We ran DFT-r2SCAN on a Zn atom (bonded to 4 O; 3.62 Å from the defect) at an O vacancy holding two H (charge +2; as one H on metal and a hydroxyl; the missing O was bonded to 1 In and 3 Zn; nearest metals Zn at 1.9 Å, Zn at 2.0 Å, In at 2.2 Å, Zn at 2.2 Å and Zn at 2.8 Å) in amorphous In-Zn-O with In:Zn = 1:2 (remark: such values missed their lab check; a learned potential made the glass) and found that its nuclear quadrupole coupling constant C_Q of ⁶⁷Zn is -9.6 MHz and its quadrupole asymmetry parameter η is 0.37.

When the rearranged defect that began as C on Ca's site in Al2Ca in Fd-3m is calculated with PBEsol + defect scattering theory (remark: not checked against measurements; a host atom left its site as it relaxed), the residual resistivity per atomic percent in the dilute limit is 30.5 μΩ cm per at.%.

When the gas-phase dissociative ionization e⁻ + Ti(MeCp)H3 → Ti(MeCp)H2⁺ (rearranged) + H + 2 e⁻ is calculated with B2GP-PLYP-D3(BJ)//ωB97X-D3(BJ) (remark: not checked against measurements), the 0 K thermochemical limit for the reaction is 8.73 eV.

When the band of the C-H stretch of CH3 bonded to N (the 3rd highest in wavenumber of 3 such; one mode per cell) at the reacting site after the step Ti(NMe2)4 → Ti(NMe2)3* + NMe2* on Ru(0001) with 0.25 ML of O in hcp hollows, (2×2) (cell area 1.0 nm²) is calculated with DFT-PBEsol (remark: the product may have lower forms), the mean internuclear distance r of the bonds taking part in the stretch is 1.164 Å.

We ran BEEF-vdW on rev-vdW-DF2 geometries on an ordered monolayer of the alcohol C4H10O (R-OH → RO* + ½ H2, R = butyl) on bare Al(111) substrate (remark: this kind of calculation missed its lab check) and found that its grafting density σ with minimum energy per molecule (σ = 3.63, 4.15 or 4.84) is 3.63 molecules/nm².

When a Ga atom (bonded to 6 O; 3.80 Å from the defect) at an O vacancy (charge 0; the missing O was bonded to 2 In, 1 Ga and 1 Zn; nearest metals In at 1.7 Å, Ga at 1.8 Å, Zn at 2.2 Å, In at 2.4 Å and In at 3.4 Å) in amorphous multicomponent oxide with In, Ga and Zn cations in a mole ratio of 3:2:1 is calculated with HSE06 on r²SCAN geometries (remark: such values missed their lab check; a learned potential made the glass), the ⁷¹Ga quadrupolar coupling constant C_Q is 15.1 MHz.

When the reaction Ti(N(CH3)2)2Cl2* → Ti(N(CH3)2)2Cl* + Cl* on Al-terminated Al3Ti(110) precovered with 2.9 CH3CH(CH2)CH3 per nm² (surface cell area 1.4 nm²) is calculated with harmonic transition-state theory on rev-vdW-DF2 (remark: this method missed its lab check on clean surfaces' barriers; the barrier may be too high, as the path starts above the reactants' lowest state; the layer rearranges into a higher form than its reference, and a lower one may exist; the search may have missed a lower arrangement of the layer; may be too fast, as any rise to the separated fragments isn't counted), the base-10 logarithm of the reaction probability per incident gas molecule at 300 °C, if not blocked by the layer is -5.7.

When the C-La pair (C$_\text{O}$–La$_\text{Hf}$) in polar orthorhombic hafnium oxide in #29 (ground-state structure at each charge state q) is calculated with DFT-HSE06 (remark: the supercell may bias an open shell's anisotropy; not checked against measurements), the CTL (+1/0) referenced to the valence band edge, cell volume changed hydrostatically by -1.5% is 3.238 eV, the CTL (+1/0) referenced to the valence band edge, cell volume changed hydrostatically by +1.5% is 3.237 eV, the Fermi level above E$_{V}$ at which the stable charge state changes between +1 and 0, with -2% biaxial strain in the (001) plane is 2.886 eV and the defect level E(+1/0) − E$_{v}$, uniaxially stressed along [100] to -1% strain is 3.104 eV.

When the reaction HCHO* → CH$_{2}$* + O* on Rh(111) precovered with 1.3 hfac per nm² (1.57 nm² cell, hfac: hexafluoroacetylacetonate) is calculated with r²SCAN+rVV10//rev-vdW-DF2 (remark: the same calculation in rev-vdW-DF2 missed its lab check on clean surfaces' barriers; the slab's lower magnetic state isn't used), the barrier height from the adsorbed reactant to the transition state is 1.15 eV and the transition-state energy relative to the separately adsorbed products is 1.46 eV.

We ran r²SCAN+rVV10//rev-vdW-DF2 on adsorbed AlH(CH$_{3}$)$_{2}$ on the aluminum-terminated (110) surface of Al$_{3}$Ta already bearing 8.6 CH$_{3}$O per square nanometer (surface cell area 1.4 nm²) (remark: the layer has a lower arrangement that the search missed; a rough estimate, and no saddle; the path's top lies elsewhere) and found that its penetration energy of the molecule through the preadsorbed layer vs. gas phase is 0.83 eV.

We ran r²SCAN+rVV10 on the reaction SiF4(g) → SiF3* + F* (dissociative adsorption; SiF3 goes to the Si rest atom and F to the Si adatom) at an adatom and the nearest rest atom (bare Si and bare Si) on clean Si(111) (2×2) reconstructed with adatoms (1.54 nm² supercell) (remark: so low a frequency is only rough) and found that its lower bound on the magnitude of the TS imaginary frequency is 185 cm^-1.

We ran PBEsol ΔSCF on r²SCAN geometries on the Mo-O pair (Mo$_\text{In}$–O$_\text{i}$) in bixbyite indium oxide (charge +3, on the In site with 6 O at 2.13 to 2.23 Å, atom: In with 6 O at 2.08 to 2.41 Å, 3.3 Å from the defect) (remark: such values missed their lab check, which had only other elements) and found that its indium 3d core-electron binding energy minus its value at the same site in the defect-free lattice is 1.19 eV and its In 3d XPS chemical shift vs. the mean of all indium sites in the defect-free crystal is 1.21 eV.

When the Ga primary knock-on atom (PKA) in cubic gallium antimonide in #216 (single 8.29 eV recoil event in a 144-atom cell at 0 K, 4-fold Sb coordination, launched ~3° from [110] and 38° from the vector to a bonded neighbour, initial line of flight passing 0.2 Å from the Ga atom 4.3 Å ahead) is calculated with r²SCAN molecular dynamics, the PKA kinetic energy at t = 653.85 fs is 0.06 eV and the PKA kinetic energy at t = 976.35 fs is 0.07 eV.

We ran r²SCAN+rVV10 on the reaction O-Si(SiCl3)Cl2* + tBuOH → O-Si(SiCl3)Cl(OtBu)* + HCl (co-reactant's ligand exchange; following O-H* + Si2Cl6 → O-Si(SiCl3)Cl2* + HCl; the grafted Si is bonded to one O of the surface; SiCl3 = trichlorosilyl) on α-cristobalite SiO$_{2}$(101) surface with 4.9 single silanol groups/nm² (1.63 nm² supercell) and found that its change in outward dipole moment per cell from the pre-reaction to the post-reaction surface (any gaseous product removed) is 0.33 e Å.

When the gas-phase conversion of ZrCl$_{2}$I$_{2}$ to ZrClI$_{3}$ via protonolysis by HI with release of HCl is calculated with ωB97X-D3(BJ), the d(Zr–I) of the new bond in the first product is 2.64 Å, the BO_Mayer(Zr–I) of the new bond in product 1 is 1.22, the Zr Hirshfeld charge (first product) is 0.41 e, the d(H–Cl) of the new bond in the second product is 1.28 Å and the Mayer bond order (MBO) of the newly formed H–Cl bond in the second product is 0.99.

When aqueous [Rh(NH3)2(H2O)4]³⁺ (octahedral, singlet) is calculated with ωB97M-V/SMD//B3LYP-D4 with no outer waters, the highest occupied MO energy is -11.526 eV, the E$_{LUMO}$ (possibly a diffuse state) is -0.371 eV, the continuum solvation energy is -1940.8 kJ mol⁻¹ and the magnitude of the dipole moment with the center of mass as origin is 3.38 D.

When the gas-phase abstraction Cu(hfac)(vtms) + CH3 → Cu(Si(CH2)(CH3)2(CHCH2))(hfac) + CH4 (hfac: hexafluoroacetylacetonate, vtms: vinyltrimethylsilane, SiC5H12) is calculated with transition-state theory with Eckart tunneling on ωB97M-V//ωB97X-D3(BJ) (remark: not checked against measurements), the high-pressure-limit log₁₀(reaction efficiency per collision) at 100 °C is -9.9, the high-pressure-limit log₁₀(reaction efficiency per collision) at 200 °C is -9.1, the high-pressure-limit log₁₀(reaction efficiency per collision) at 300 °C is -8.4 and the high-pressure-limit log₁₀(reaction efficiency per collision) at 400 °C is -7.8.

We ran r²SCAN+rVV10 on the band of the bend of OH bonded to Ga and In (the 4th highest in wavenumber of 4 such; 2 modes per cell) at the reacting site after the step O-H* + WF6 → O-WF5* + HF on amorphous InGaZnO$_{4}$ surface carrying 6.9 × 10¹⁴ OH/cm² (cell area 1.2 nm²) (remark: one small patch, and a learned potential made the glass; the product may have lower forms) and found that its proportion of the band due to the named motion is 26 %.

When a Ga atom (bonded to 4 O; 3.38 Å from the defect) at an O vacancy holding two H (charge 0; as two H on metals; the missing O was bonded to 2 Ga and 1 Zn; nearest metals Zn at 1.7 Å, Ga at 2.3 Å, Ga at 2.3 Å, Zn at 3.4 Å and Ga at 3.4 Å) in amorphous Ga-Zn oxide (Ga:Zn = 1:2) is calculated with LAK on r²SCAN geometries (remark: such values missed their lab check; a learned potential made the glass), the ⁷¹Ga quadrupolar coupling constant C_Q is 15.8 MHz.

When a surface Al atom (bonded to 3 N, and to O of the adsorbate; 1.7 Å below the adsorbate-free surface's top heavy atom) beside intact adsorbed EtOH on AlN (0001) face with adsorbed fluorine (F/top-layer Al atomic ratio = 0.75) (surface coverage 1.00 nm⁻²) is calculated with r²SCAN ΔSCF on r²SCAN+rVV10 geometries (remark: its lab check passed, but had no case like this; the slab has an unscreened polarization field; the slab's own field lowers the top's lines by roughly 0.55 eV against the substrate's; its calibration, in a metal, may not carry over; a bond of the surface opens), the BE(Al 2p3/2) relative to E$_{vac}$ of the surface prior to adsorption (single-line experimental calibration) is 80.33 eV.

We ran B3LYP-D4/C-PCM on the intermediate in the aqueous cleavage of the Si-O bond of Si(OH)-O at a corner of the cube Si8O12, whose other corners bear H (a cluster model of SiO2) by HF (3 further explicit waters, etchant at 1 mol/L, associative path; at this point: adduct) and found that its Si-O bond distance (bond to the leaving group) is 1.730 Å, its length of the new Si-F bond is 1.727 Å and its ∠(new bond, bond to LG) is 175 °.

We ran r²SCAN ΔSCF on r²SCAN+rVV10 geometries on a surface Zn atom (bonded to 4 O, and to O of the adsorbate; 1.1 Å below the adsorbate-free surface's top heavy atom; one of 2 alike) beside the adsorbed product of the step OH* + MeOH → OMe* + H2O on hydroxylated wurtzite ZnO(0001) surface with 5.6 OH per nm² in bridge sites (surface coverage 0.92 nm⁻²) (remark: the slab has an unscreened polarization field; the product may have lower forms) and found that its Zn 2p3/2 final-state shift vs. the substrate line is 0.32 eV.

We ran LAK on r²SCAN geometries on Zn$_{2}$SnO$_{4}$ (P$_{4122}$), with 12.5% of Sn replaced by W (1.5 × 10^21 cm^-3) (periodic dopants in the neutral charge state, lattice vectors of the r2SCAN-relaxed undoped host, spin-orbit effects omitted) (remark: the same calculation in HSE06 missed its lab check; dopant states pin the Fermi level, so the carrier count is an estimate) and found that its rigid-band optical mass m*$_{opt}$ along c of the undoped crystal at matched electron density is 0.304 m₀ and its free-carrier optical mass for light polarized perpendicular to c (rigid-band host, equal electron concentration) is 0.299 m₀.

When substitutional Nb on the Si site in β-silicon nitride (charge 0, spin 1/2, about Cs symmetry, nucleus: Si with 4 N at 1.69 to 1.74 Å, 3.03 Å from the atom with the most spin, mean of 2 alike) is calculated with DFT-HSE06, the Voronoi spin population of the atom is 0.009 electrons, the local s-channel spin population (PAW-sphere projection) is 0.004 electrons, the N$_{p}$↑ − N$_{p}$↓ in the atom's PAW sphere is 0.006 electrons and the integrated d spin density inside the atomic PAW sphere is 0.001 electrons.

When the second intermediate in the aqueous cleavage of the Si-N bond of Si(NH2)F2-N(SiH3)2 (a cluster model of silicon nitride) by HO2⁻ (keeping its O-O bond) (3 further explicit waters, etchant at 1 mol/L, associative path; at this point: adduct) is calculated with ωB97M-V/SMD//B3LYP-D4, the WBI(Si–N_leaving) is 0.75, the intrinsic atomic orbital partial charge on the central silicon atom is 1.88 e, the IAO charge q(N) of the leaving atom is -1.31 e and the WBI of the newly formed Si–O bond is 0.73.

We ran r²SCAN+rVV10//rev-vdW-DF2 on the reaction Mo(CH3NCH2)(N(CH3)2)* → Mo(N(CH3)2)* + CH3NCH2* on Mo/Si-terminated tetragonal MoSi2(110) (remark: this method puts whole depositions too far uphill) and found that its ΔE$_{rxn}$ (species adsorbed separately) is 0.57 eV.

We ran binary-encounter-Bethe (BEB) theory on G0W0 levels//ωB97X-D3(BJ) on gaseous CuCl(C2Me2) (name: (2-butyne)chlorocopper) (remark: not checked against measurements) and found that its total electron-impact ionization cross section Q$_{ion}$(70 eV) is 15.7 Å², its total electron-impact ionization cross section Q$_{ion}$(100 eV) is 15.9 Å², its total electron-impact ionization cross section Q$_{ion}$(200 eV) is 13.7 Å², its total electron-impact ionization cross section Q$_{ion}$(500 eV) is 8.79 Å² and its total electron-impact ionization cross section Q$_{ion}$(1000 eV) is 5.55 Å².

We ran ωB97X-D3(BJ) on the initial complex formed between W(NH$_{2}$)$_{2}$Cl$_{4}$ and NH$_{3}$ in the gas phase before protolytic cleavage to W(NH$_{2}$)$_{3}$Cl$_{3}$ and HCl (calculated as a singlet) and found that its distance between the H and Cl atoms that become bonded in the reaction is 2.32 Å and its Mayer bond order for the hydrogen–chlorine bond established in the course of the reaction is 0.04.

When the reaction HF(g) → HF(surface, split or whole) on pristine hexagonal-phase La$_{2}$O$_{3}$(0001) slab after HF adsorption at 1.7 per nm² (1.20 nm² surface cell) is calculated with HSE06//r²SCAN+rVV10 (remark: not checked against measurements; a rebuilt layer, which a real surface needn't reach), the avg. reaction energy, zero to current coverage is -1.72 eV and the coverage-averaged reaction energy, 0.8 nm⁻² → this coverage is -1.86 eV.

When substitutional N on the As site at the B-core 30° Shockley partial in cubic boron arsenide in #216 (Burgers vector 1/6⟨112⟩, line along ⟨110⟩, glide plane (111), core structure: glide set, with its core atoms paired along the line, one defect per 13.5 Å of line) is calculated with HSE06 on r²SCAN geometries (remark: the same calculation in r2SCAN missed its lab check in Si), the E$_{b}$ to the dislocation (E$_{b}$ > 0 attractive), E$_{F}$ − E$_{VBM}$ = 0.12 eV is 0.76 eV and the E$_{b}$ to the dislocation (E$_{b}$ > 0 attractive), E$_{F}$ − E$_{VBM}$ = 1.16 eV is 0.76 eV.

We ran TASK on r²SCAN geometries on Zn2SnO4 (P4122) with Mo on 3.12% of the Zn sites (7.7×10²⁰ cm⁻³) (periodic array of neutral dopants, site beside 6 O, at the undoped r2SCAN lattice, no spin-orbit coupling) (remark: not checked against measurements) and found that its penetration of the Fermi level into the conduction band is 0.874 eV.

We ran ωB97M-V/SMD//B3LYP-D4 on the H$_{2}$O$_{2}$-induced oxidation in water of the Ge–Si linkage in a GeH$_{2}$(SiH$_{3}$)–SiH$_{3}$ cluster representing SiGe (with 4 extra water molecules treated explicitly, 1 mol L⁻¹ etchant, oxidation via a multistep mechanism) (remark: this method missed its lab check; ωB97M-V's barriers for Ge and SiGe are far above those from measured etch rates) and found that its overall free-energy barrier ΔG‡ (25 °C, largest climb from the reactants or any earlier minimum) is 120.1 kJ mol⁻¹, its log10 of the Eyring rate constant per bond (s⁻¹) at 25 °C and 1 M etchant is -8.2 and its common logarithm of the per-bond second-order rate constant k$_{2}$ in L mol⁻¹ s⁻¹ (Eyring theory, 25 °C, infinite dilution) is -8.2.